InAl3As4 [P-43m], K(i), an ordered alloy by r²SCAN (remark: this charge state isn't settled) -> Bader charge of the K atom (defect charge -1) 0.64 e